Computed values

| Crystal | Space group | lab value | Functional | Result |
|---|---|---|---|---|
| ZrV₂O₆Br₂ | P3̄m1, no. 164 | - | PBEsol, harmonic | lowest Γ-point optical phonon frequency (PBEsol, negative if imaginary) 59 cm-1; GGA-PBEsol frequency of the top Gamma-point phonon excluding the LO shift 980 cm-1; lowest phonon frequency at cell-doubling q-points (PBEsol, negative if imaginary) 36 cm-1; PBEsol frequency of the most unstable phonon mode (negative, or 0 if no mode is unstable) 0 cm-1; upper edge of the PBEsol phonon spectrum 1013 cm-1; average phonon frequency (PBEsol) 323 cm-1 |
| SrTeO3 | P21/m | SrTeO3 (phase not stated): density 4.82 g/cm³ | r2SCAN | calculated density 5.28 g/cm3; formation energy with respect to competing phases 32 meV per atom; cohesive energy 4.59 eV atom⁻¹ |
| Hf2InB | P63/mmc | - | r2SCAN | calculated density 10.55 g/cm3; formation energy with respect to competing phases 52 meV per atom; cohesive energy 5.84 eV atom⁻¹; density of states at the Fermi level 0.48 per eV per atom |
| Ca₃B₂N₄ | R3̄m, no. 166 | - | r2SCAN | magnetic moment 0.00 Bohr magnetons per atom |
| Sc₂Ir₃Al | P3̄m1, no. 164 | - | r2SCAN | magnetic moment 0.00 Bohr magnetons per atom |
| TmIr₃B₂ | P6/mmm, no. 191 | - | r2SCAN | ΔHf -0.77 eV atom⁻¹ |
| CuAs₃ | Im3̄m, no. 229 | - | r2SCAN | volume 17.8 Å³ per atom |
| Cs₂CaI₄ | I4/mmm, no. 139 | - | r2SCAN+rVV10 | calculated density 3.87 g/cm3; formation energy with respect to competing phases 28 meV per atom; cohesive energy 3.18 eV atom⁻¹ |
| Tl₂InCrI₆ | R3̄, no. 148 | - | r2SCAN | calculated density 5.44 g/cm3; formation energy with respect to competing phases 48 meV per atom; cohesive energy 2.39 eV atom⁻¹ |
| Hg₃SiF₆ | R3̄, no. 148 | - | HSE06 | calculated band gap 2.93 eV |
| NaHoTi2O6 | Pm | - | r2SCAN | largest squared coupling factor of the longitudinal thickness mode 32.6 %; piezoelectric charge coefficient d33 along the direction of its maximum 48.5 pC/N; maximum longitudinal piezoelectric constant e33 7.76 C m⁻²; highest e31,f of a substrate-clamped film 4.63 C m⁻²; g33,max 50.6 mV m/N; (e31,f²/ε)_max 25.0 GPa |
| plumbous oxide | I4/mmm, no. 139 | PbO (phase not stated): formation enthalpy -1.1262 eV/atom (298.15 K) | HSE06 | ΔHf -1.04 eV atom⁻¹ |
| WMo₂O₉ | Amm2, no. 38 | - | r2SCAN+D4 | calculated density 5.48 g/cm3; formation energy with respect to competing phases 64 meV per atom; density of states at the Fermi level 0.07 per eV per atom |
| ordered ScBr₂.₅Cl₀.₅ | Cm, no. 8 | - | r2SCAN+D4 | magnetic moment 0.00 Bohr magnetons per atom |
| Pb₂GaI₅ | P3m1, no. 156 | - | rev-vdW-DF2 | magnetic moment 0.00 Bohr magnetons per atom |
| aluminum oxide iodide | Pmmn, no. 59 | - | HSE06 | calculated min. direct gap 3.11 eV |